Calculated properties

Formula & Symmetry & System & Functional & Remark & Result & experimental value \\
\hline
ScInGa$_{2}$Se$_{6}$ & P$\bar{3}$m1 & - & revTPSS & doubtful & density of states N(E) averaged over approximately E$_{F}$ ± 0.2 eV 0.303 states/eV per atom & - \\
Zr$_{2}$Al & I4/mcm & - & LDA & - & density of states N(E) averaged over approximately E$_{F}$ ± 0.2 eV 1.091 states/eV per atom & - \\
NaCrN$_{2}$ & I$\bar{4}$2d & - & AM05 & - & density of states N(E) averaged over approximately E$_{F}$ ± 0.2 eV 0.492 states/eV per atom; spin polarization P close to the Fermi level 16.77 %; maximum spin magnetic moment on a single atom 0.829 μB & - \\
FeCoSi4 & R-3m & at 10 GPa & r²SCAN & - & density of states N(E) averaged over approximately E$_{F}$ ± 0.2 eV 0.527 states/eV per atom & - \\
Mg$_{5}$Au & R32 & - & r²SCAN & - & density of states N(E) averaged over approximately E$_{F}$ ± 0.2 eV 0.270 states/eV per atom & - \\
Nb$_{2}$Ge & P$\bar{3}$m1 & - & r²SCAN & - & density of states N(E) averaged over approximately E$_{F}$ ± 0.2 eV 0.520 states/eV per atom; avg. Fermi velocity v$_{F}$ 5.339 10⁵ m/s & - \\
VCl$_{2}$Br$_{2}$ & Cm & under 3 GPa pressure & LDA & - & density of states N(E) averaged over approximately E$_{F}$ ± 0.2 eV 0.500 states/eV per atom; spin polarization P close to the Fermi level 99.85 %; maximum spin magnetic moment on a single atom 1.168 μB & - \\
CoFe & Cmmm & - & r²SCAN & - & density of states N(E) averaged over approximately E$_{F}$ ± 0.2 eV 0.493 states/eV per atom; avg. Fermi velocity v$_{F}$ 5.807 10⁵ m/s; spin polarization P close to the Fermi level -47.50 %; maximum spin magnetic moment on a single atom 2.826 μB & Fe0.5Co0.5 (B2, Pm-3m): ordered moment 3 μB (for Fe, ordered alloy, approximate value, polarised neutron diffraction) \\